DFT results

In on Hf's site near the interface of amorphous HfO2 on amorphous In3GaZn2O8, 0.7 Å into the amorphous HfO2 from interface 2, at a site bonded to 8 O
functional: HSE
remark: one site in one model; includes a wider rearrangement of the stack; involves a charge at which the stack's own anions bond to each other; this method missed its lab check
(+1/-1) charge transition level above the a-In$_3$GaZn$_2$O$_8$ VBM: 1.09 eV
separation between the amorphous In$_3$GaZn$_2$O$_8$ conduction-band edge and the +1/-1 trap level, E$_C$ − E$_t$: 1.18 eV
(+1/-1) charge transition level above the a-HfO$_2$ VBM: 1.04 eV
separation between the amorphous HfO$_2$ conduction-band edge and the +1/-1 trap level, E$_C$ − E$_t$: 4.51 eV

Si-N bond scission by aqueous H$_3$PO$_4$ in Si(NH$_2$)$_2$F-NHSiH$_3$ (a model cluster for Si3N4), 6 further explicit waters, etchant at 1 mol/L, associative path
functional: ωB97M-V/C-PCM//B3LYP-D4
remark: this method missed its lab check
Gibbs free energy of the third intermediate (adduct) relative to the separated reactants at 25 °C: -21.0 kJ mol⁻¹
fourth transition-state free energy with respect to infinitely separated reactants (hydrogen transfer, 25 °C): -22.7 kJ mol⁻¹
relative Gibbs energy of intermediate 4 (adduct, 25 °C, separated reactants taken as zero): -31.0 kJ mol⁻¹
ΔG of the fifth intermediate (adduct) vs. separated reactants at 25 °C: -81.8 kJ mol⁻¹
ΔG(isolated reactants → TS6) at 25 °C with the Si-N bond breaking in TS6: -52.2 kJ mol⁻¹
Gibbs free energy of the product complex relative to the separated reactants at 25 °C: -64.6 kJ mol⁻¹

clean (0001) surface of cobalt, Al atom (bonded to 2 C, and to 3 Co of the surface) of intact adsorbed AlEt3, coverage 1.19 per nm²
functional: r²SCAN on r²SCAN+rVV10 geometries
remark: partly dissociated, with a bond stretched by over 18%; at best metastable, as a reacted form is lower
ground-state Bader charge of Al: 2.10 e
atoms-in-molecules (AIM) charge on Al with the core vacancy present and its charge counted: 1.39 e
Bader electron gain ΔN of the adsorbate in response to core ionization (overestimates the transferred charge): 1.36

amorphous In-Ga-Zn-O (In:Ga:Zn = 1:3:6), Zn atom (neighbours O at 1.96, 1.98, 2.01, 2.08 and 2.28 Å; nearest metal Ga at 2.86 Å; 4.99 Å from the defect) at an O vacancy holding one H (charge 0; as H on metal; the missing O was bonded to 1 In, 1 Ga and 1 Zn; nearest metals Ga at 2.1 Å, Zn at 2.2 Å, In at 2.2 Å, Zn at 3.3 Å and Zn at 3.5 Å)
functional: HSE06 on r²SCAN geometries
remark: not checked against measurements; a learned potential made the glass; it may ionize in a larger cell; the isotropic part lacks core polarization; this form is never the stable one in HSE06
isotropic value of the ⁶⁷Zn hyperfine A tensor: 27.5 MHz
principal value of A(⁶⁷Zn) with the smallest magnitude: 26.9 MHz
intermediate-magnitude principal value of the ⁶⁷Zn hyperfine tensor: 27.0 MHz
largest-magnitude ⁶⁷Zn A-tensor principal component: 28.7 MHz

GaN(10-10) with all top-layer Ga capped by one F and all top-layer N by one H, plus 6.1 adsorbed HF per nm², 0.99 nm² cell
functional: rev-vdW-DF2//r²SCAN+rVV10
remark: a rebuilt layer, which a real surface needn't reach
E$_{vac}$(modified) − E$_{vac}$(unmodified), each relative to the potential deep in the slab: 0.69 eV

RuO$_4$/CoSi$_2$(111) adsorption system, bare substrate with Si-Co-Si trilayer termination, coverage 0.91 per nm², intact
functional: rev-vdW-DF2
remark: partly dissociated, with a bond stretched by over 18%; at best metastable, as a reacted form is lower in r2SCAN+rVV10; a bond of the surface opens
length of the shortest adsorbate-to-surface Ru-Co bond: 2.38 Å

3C-SiC (#216), pair made of a B-for-Si substitution and a B-for-C substitution, 3C polytype, charge 0, C3v symmetry
functional: PBEsol at r²SCAN's lattice
⟨d(B–C)⟩ over 3 C neighbours of the defect B closest to C: 1.638 Å
⟨d(B–Si)⟩ over 3 Si neighbours of the defect B closest to Si: 1.931 Å

Mo(110)/a-Al$_2$O$_3$/Mo(110) MIM structure with 6.2 added oxygen atoms per nm², O atom (bonded to 2 Al at 1.72 to 1.88 Å and 1 Y at 2.17 Å; bonded to the added Y; 3.4 Å into the amorphous Al2O3 from the electrode's outer plane) at Y on Al's site (2.4 Å into the amorphous Al2O3 from the electrode's outer plane) in a stack
functional: LAK ΔSCF on r²SCAN geometries
remark: atoms' shifts narrowly missed their lab check; one small model of the interface; the stack has a lower, rebuilt form; the oxide's binding energies are probably too high
Fermi-level-referenced O 1s binding energy (calibrated with one measured line): 530.92 eV

single Nb adatom on clean NiSi(010) (Pnma setting with b as the shortest axis)
functional: r²SCAN+rVV10
remark: the adatom is only metastable, as it can enter the surface; the thin slab distorts; the surface is metastable, as it has a lower form
nearest Si neighbor distance at the minimum-energy binding site: 2.51 Å
Δz from the clean surface's topmost atom, at the most stable binding site: 0.80 Å
atoms-in-molecules (AIM) charge at the lowest-energy site: 0.92 e
size of the adatom's Hirshfeld spin moment at its lowest-energy binding site: 0.00 μ_B

amorphous SiO2 with 4.1 OH per nm², surface O atom (bonded to Si, and to Si of the adsorbate; 0.4 Å below the adsorbate-free surface's top heavy atom) beside the adsorbed product of the step O-SiHMe(OEt)* + H2O → O-SiHMe(OH)* + EtOH (earlier: SiHMe(OEt)2 binds at O-H and loses OEt as EtOH), coverage 0.69 per nm²
functional: r²SCAN+rVV10
remark: one small patch, and a learned potential made the glass; the surface is metastable, as it has a lower form; the product may have lower forms
d_O-Si: 1.61 Å
surface–adsorbate O–Si bond length: 1.64 Å

Ga dangling bond with two As and one O back-bond near the Al$_2$O$_3$/Ga-terminated GaAs(001) interface, 0.8 Å into the GaAs from interface 1, the upper cation-terminated (001) face of GaAs against Al2O3, total charge 0, reaction: among the atoms of Ga-H + HF, a step that breaks Ga-H, Al-O, Al-O, O-Al and F-H and forms Ga-O, O-Al, O-Al, Al-F, Al-F, Al-O, Al-O and H-H
functional: HISS
remark: one path at one site in one model; the start was held apart, and is no minimum; not checked against measurements
relative energy of the initial configuration (zero: neutral passivated defect alone + gaseous HF): 0.79 eV

protolytic elimination of HI from TiFI$_3$ + HF to form TiF$_2$I$_2$ in the gas phase
functional: PBE0-D3(BJ)//ωB97X-D3(BJ)
remark: the same calculation in ωB97M-V missed its lab check on transition metals' reaction enthalpies
enthalpy change from reactants to products at 298 K: -27.5 kJ mol⁻¹